First-principles data

crystal & symmetry & case & functional & result \\
\hline
TiNbMo4 & F-43m, No. 216 & - & r2SCAN & density 8.567 g/cm³; mean distance to the nearest neighbour 2.769 Å; lattice constant a 7.409 Å; mean distance from the Mo site to its 6 nearest neighbours 2.619 Å \\
L12 Mn3Ge & Pm-3m & -2.4% uniaxial strain along [001] & r2SCAN & density 7.348 g/cm³; mean distance to the nearest neighbour 2.654 Å; shortest distance from Mn to its first shell of neighbours 2.654 Å; longest distance from Mn to its first shell of neighbours 2.695 Å; mean transverse strain 0.760 % \\
CsNaLi4AsP & Pmm2 & - & HSE06 & density 2.591 g/cm³; mean distance to the nearest neighbour 2.727 Å; lattice constant a 4.360 Å; lattice constant b 6.589 Å; lattice constant c 6.461 Å; mean distance from the Na site to its 20 nearest neighbours 3.867 Å \\
Hf2ZrSiO8 & I-4, No. 82 & - & r2SCAN & density 7.878 g/cm³; mean distance to the nearest neighbour 1.880 Å; lattice constant a 4.945 Å; lattice constant c 10.42 Å; mean distance from Zr to its 4 nearest neighbours 2.031 Å; mean distance from Hf to its 4 nearest neighbours 2.077 Å \\
YCu5Sb & P4/mmm & - & PBEsol & density 7.501 g/cm³; mean distance to the nearest neighbour 2.693 Å; lattice constant a 3.885 Å; lattice constant c 7.752 Å; mean distance from the Cu site to its first shell of neighbours 2.832 Å \\
CsLaLuF7 & Amm2, No. 38 & - & r2SCAN & density 5.094 g/cm³; mean distance to the nearest neighbour 2.312 Å; lattice constant a 4.454 Å; lattice constant b 7.217 Å; lattice constant c 11.76 Å; mean distance from the La site to its 7 nearest neighbours 2.363 Å \\
ZrWS4 & P2/m & - & r2SCAN+D3(BJ) & density 5.633 g/cm³; mean distance to the nearest neighbour 2.453 Å; lattice constant a 5.857 Å; lattice constant b 3.414 Å; lattice constant c 5.945 Å; β of the conventional cell 90.36 ° \\
IrPt2 & Immm, No. 71 & - & r2SCAN & density 21.61 g/cm³; mean distance to the nearest neighbour 2.736 Å; lattice constant a 2.787 Å; lattice constant b 3.884 Å; lattice constant c 8.269 Å; mean distance from the Ir site to its 12 nearest neighbours 2.761 Å \\
ordered Zn0.2Hg0.8Se & I-4, No. 82 & - & r2SCAN & density 7.488 g/cm³; mean distance to the nearest neighbour 2.566 Å; lattice constant a 9.594 Å; lattice constant c 6.084 Å; mean distance from the Zn site to its 4 nearest neighbours 2.462 Å \\
B2 CoGa & Pm-3m, No. 221 & ε_[001] = +1%, uniaxial & r2SCAN & density 9.271 g/cm³; mean distance to the nearest neighbour 2.465 Å; shortest distance from Ga to its first shell of neighbours 2.465 Å; longest distance from Ga to its first shell of neighbours 2.465 Å; mean transverse strain -0.410 % \\
WCu2In & P4/mmm, No. 123 & - & PBEsol & density 12.08 g/cm³; mean distance to the nearest neighbour 2.692 Å; lattice constant a 2.819 Å; lattice constant c 7.365 Å; mean distance from the Cu site to its 12 nearest neighbours 2.749 Å \\
Ti2PdSi2 & P4/mbm & - & r2SCAN & density 5.830 g/cm³; mean distance to the nearest neighbour 2.450 Å; lattice constant a 6.239 Å; lattice constant c 3.780 Å; mean distance from the Pd site to its 4 nearest neighbours 2.441 Å \\